Calculated properties

A neutral vacant titanium site (Vac_{Ti}) in TiPdSi₂ [Pmn2₁] (32-atom cell, from the pure elements) was studied in DFT (r2SCAN) (remark: doubtful: it includes the strain energy of another functional's geometry), where its defect formation enthalpy ΔH_f equals 1.66 eV.
Within PBE0, cubic InN is found to have a theoretical E_g of 1.05 eV. Experiment gives it a band gap of 0.61 eV (zincblende, direct).
the ordered In₀.₅Ga₀.₅As (112̄0) surface [P3m1] (6.2 Å film) was studied in BLYP, where its IP equals 4.89 eV.
the CdSiCTe (112̄0) surface [R3m] (5.8 Å film) was studied in WC, where its IP equals 5.19 eV.
Within PBE+D3(BJ), a neutral Sb vacancy (site 5 of 5) in BiSb5Te9 [P1] (30-atom cell, from the pure elements) is found to have a defect formation enthalpy ΔH_f of 1.72 eV.
the Ge₂N₂O (010) surface [Cmc2₁] (8.8 Å film) was studied in HSE06@PBE, where its theoretical E_g^dir equals 2.897 eV.
A neutral vacant aluminum site (Vac_{Al}) in YInAlN₃ [P3m1] (24-atom cell) was studied in DFT-PBE (remark: doubtful: the moment doesn't fit the electron count, so bands are partly filled on this k-mesh), where its net spin magnetization integrated over the cell equals 1.489 Bohr magnetons and its maximum local spin moment equals 0.321 Bohr magnetons.
Within DFT (r2SCAN), the TiNbAl₆ (010) surface [C2/m] (9.6 Å film) (remark: doubtful: it includes the strain energy of another functional's geometry) is found to have a surface energy per unit area of 2.07 J/m^2.